Simulation summary

Within r2SCAN meta-GGA, GaZr₃N₅ (gallium zirconium nitride) (space group Cm) (remark: the magnetic order is undecided) is found to have a maximum atomic magnetic moment μ_max of 0.12 μ_B, a magnetization of 0.00 T and a magnitude of the spin polarization at the Fermi level of 27 %.
Within HSE06 hybrid DFT, K₃MnCrO₈ (potassium manganese chromium oxide) (space group R3m) is found to have a computed Eg^dir of 2.05 eV.
Mg2RhH5 (space group P4/nmm) was studied in HSE06 hybrid DFT, where its computed Eg^dir equals 2.52 eV.
Within r2SCAN meta-GGA, Nb2Cu2Be15 (space group R-3m) is found to have an E_f of -0.21 eV/atom.